Calculated properties

Task: estimate the DFT (PBEsol) result for random substitution of osmium by silicon in OsSi (No. 221) (defect-to-lattice-site ratio 6.1:100, corresponding to 12% of the osmium positions) (remark: many defects may have changed form on relaxing).
Answer: Fermi-level DOS per atom 0.22 states/(eV atom)

Q: What does r2SCAN meta-GGA give for an unsupported (0001) film with a thickness of 1.71 nm, made of Ru (No. 194) (8 atomic layers thick, top surface covered by an ordered nitrogen overlayer at 7.9 atoms nm⁻²)?
A: The density of states at the Fermi energy per conductor atom is 0.903 states/(eV atom).

Task: estimate the RPBE on rescaled r2SCAN geometries result for a free-standing 0.89 nm thick (111) film of Ir (Fm-3m) (4 atomic layers).
Answer: Fermi-level DOS per atom 1.08 states/(eV atom)

Task: estimate the r2SCAN on PBEsol geometries result for a random distribution of interstitial hydrogen in Al (No. 225) (12.0 defects per 100 lattice sites).
Answer: Fermi-level DOS per atom 0.35 states/(eV atom)

Task: estimate the DFT (PBEsol) result for a random distribution of interstitial hydrogen in Ta (No. 229) (3.0 defects per 100 lattice sites).
Answer: Fermi-level DOS per atom 1.2 states/(eV atom)

Task: estimate the DFT (PBEsol) result for randomly distributed Si vacancies in Mo$_3$Si (No. 223) (defect-to-lattice-site ratio 12.0:100, corresponding to 48% of the silicon positions).
Answer: Fermi-level DOS per atom 0.71 states/(eV atom)

Q: What does r2SCAN on PBEsol geometries give for amorphous TiSi2 (melt-quenched) (remark: a learned potential made the glass)?
A: The g(E$_F$) is 0.46 states/(eV atom) and the energy above the Fddd crystal is 0.266 eV/atom.

Q: What does r2SCAN meta-GGA give for a freestanding nanowire (growth direction [100], diameter 2.14 nm) of NiAl (No. 221) (Al$_{44}$Ni$_{44}$ per period, 88 atoms in total)?
A: The Fermi-level DOS per atom is 0.461 states/(eV atom).